Within B3LYP, orthorhombic GeSeS (Ima2) (remark: doubtful: it includes the strain energy of another functional's geometry) is found to have an energy of mixing ΔE_mix (reference states: GeSe2 and GeS2, both in space group Ibam) of 0.070 meV/atom.